DFT-PBEsol run on Zr₂FeAl₃ (R3̄m), spin-parallel state finished: density of states within about 0.4 eV of the Fermi level = 0.956 states/eV per atom, spin polarisation near the Fermi level = -8.41 %, largest spin moment on one atom = 1.717 μB
DFT-r2SCAN run on FeNi₉Zn₂ (P4/mmm) finished: density of states within about 0.4 eV of the Fermi level = 0.749 states/eV per atom, spin polarisation near the Fermi level = -51.87 %, largest spin moment on one atom = 3.116 μB
DFT-HSE06 run on Cu₂ZnGeS₄ (Ama2), (100) plane strained biaxially by -1.5% finished: density of states within about 0.4 eV of the Fermi level = 0.188 states/eV per atom
DFT-PBEsol run on Zr₉Pd₁₁ (I4/m), external pressure of 8 GPa finished: density of states within about 0.4 eV of the Fermi level = 0.850 states/eV per atom
HSE06+D3(BJ) run on Ti2Pt3S3Se7 (P3m1), +3.6% shear strain between [11-20] and [1-100] finished: density of states within about 0.4 eV of the Fermi level = 0.106 states/eV per atom
BEEF-vdW run on In₈Ge₃ (C2/m), (001) plane strained biaxially by +1.2% (remark: doubtful) finished: density of states within about 0.4 eV of the Fermi level = 0.446 states/eV per atom
HISS+SOC run on PdPt₃Si₄ (P1̄), under uniaxial strain of -4.5% in the [100] direction, other dimensions fixed finished: density of states within about 0.4 eV of the Fermi level = 0.187 states/eV per atom
DFT-r2SCAN run on Mn₂Fe₂Al₇ (C2/m) finished: density of states within about 0.4 eV of the Fermi level = 0.449 states/eV per atom, spin polarisation near the Fermi level = -34.84 %, largest spin moment on one atom = 2.635 μB
DFT-r2SCAN run on Ba₃Sr₃Ir₃Al₂Ga (Cm), under uniaxial strain of +1.6% in the [010] direction, other dimensions fixed finished: density of states within about 0.4 eV of the Fermi level = 0.779 states/eV per atom, energy relative to the unstrained cell = 1.846 meV/atom, uniaxial stress, positive in tension = 0.952 GPa
SG4 run on Pt₂NiPdTe₈ (P1̄) finished: density of states within about 0.4 eV of the Fermi level = 0.466 states/eV per atom
DFT-HSE06 run on LaNi12B6 (R-3m) finished: density of states within about 0.4 eV of the Fermi level = 0.346 states/eV per atom
DFT-PBEsol run on NpSi₃ (P4/mmm), (001) plane strained biaxially by +0.8% finished: density of states within about 0.4 eV of the Fermi level = 1.136 states/eV per atom, largest spin moment on one atom = 2.420 μB, energy relative to the unstrained cell = 1.802 meV/atom, mean in-plane stress, positive in tension = 2.207 GPa
mBEEF run on La₂Mn₄RhB₄ (Fmmm) finished: density of states within about 0.4 eV of the Fermi level = 0.482 states/eV per atom, spin polarisation near the Fermi level = -49.32 %, largest spin moment on one atom = 2.321 μB
DFT-HSE06 run on HgInGa₄Se₈ (P4̄2m), under biaxial strain of +1% in the (001) plane, other dimensions fixed finished: density of states within about 0.4 eV of the Fermi level = 0.224 states/eV per atom
DFT (LDA) run on Hf2SnV2S10 (P-3m1), on the lattice of Hf2SnV2Se10 finished: density of states within about 0.4 eV of the Fermi level = 0.429 states/eV per atom, spin polarisation near the Fermi level = 79.87 %, largest spin moment on one atom = 1.185 μB
DFT-HSE06 run on WTa₃Te₈ (P6̄m2), external pressure of 4 GPa finished: density of states within about 0.4 eV of the Fermi level = 0.431 states/eV per atom
r2SCAN+D4 run on Cu₃AsS₄ (Amm2) finished: density of states within about 0.4 eV of the Fermi level = 0.501 states/eV per atom
GAM run on Co₈Li₃ZnGe₄ (I4/mmm) finished: density of states within about 0.4 eV of the Fermi level = 0.765 states/eV per atom
DFT-PBEsol run on Fe₉CoPt₂ (C2/m), (001) plane strained biaxially by +4.5% finished: density of states within about 0.4 eV of the Fermi level = 0.835 states/eV per atom, spin polarisation near the Fermi level = -54.68 %, largest spin moment on one atom = 2.797 μB, energy relative to the unstrained cell = 47.15 meV/atom, mean in-plane stress, positive in tension = 12.64 GPa
DFT (LDA) run on Ti₆C₃S₂ (C2/m) finished: density of states within about 0.4 eV of the Fermi level = 0.531 states/eV per atom
DFT-PBEsol run on Hf₃ZrS₈ (Pmmm) finished: density of states within about 0.4 eV of the Fermi level = 0.233 states/eV per atom
TM run on LuSc₅SiSe₃S₂ (Cm) finished: density of states within about 0.4 eV of the Fermi level = 0.439 states/eV per atom
DFT-PBEsol run on Mg5TaO6 (C2/m) (remark: doubtful: a missing or small moment may come from starting with too little spin, or none) finished: density of states within about 0.4 eV of the Fermi level = 0.538 states/eV per atom, shear modulus (Hill average) = 30.30 GPa, Young's modulus (Hill average) = 85.20 GPa
MS2 run on Sn₇Ge₄Pb (P3m1) finished: density of states within about 0.4 eV of the Fermi level = 0.103 states/eV per atom
TPSS run on In₃Al₂B₂N₇ (I4mm) finished: density of states within about 0.4 eV of the Fermi level = 0.143 states/eV per atom
r2SCAN+SOC run on ZrNbZn₆ (Amm2) finished: density of states within about 0.4 eV of the Fermi level = 0.480 states/eV per atom
DFT-r2SCAN run on Ni₄V₂Ge₅ (Ibam), fixed Ti₄V₂Ge₅ cell finished: density of states within about 0.4 eV of the Fermi level = 0.709 states/eV per atom
DFT-r2SCAN run on HfZrV6Ge4 (Amm2), +2.4% biaxial strain in the (001) plane, other dimensions held (remark: doubtful: the average over energy may be far from the value at the Fermi level itself, and can even change the other way) finished: density of states within about 0.4 eV of the Fermi level = 0.533 states/eV per atom
DFT-r2SCAN run on Ga₂AlTe₄ (Aem2) finished: density of states within about 0.4 eV of the Fermi level = 0.234 states/eV per atom
rev-vdW-DF2 run on SbTeSe₄ (C2) finished: density of states within about 0.4 eV of the Fermi level = 0.367 states/eV per atom, energy relative to the P2/m order = 0.335 meV/atom
HSE06+D3(BJ) run on Zr₄Ta₄TeSe₃ (I4mm) finished: density of states within about 0.4 eV of the Fermi level = 0.438 states/eV per atom
DFT-r2SCAN run on Ba₅SrLa₂Zn₈ (I4/mmm) (remark: doubtful) finished: density of states within about 0.4 eV of the Fermi level = 0.806 states/eV per atom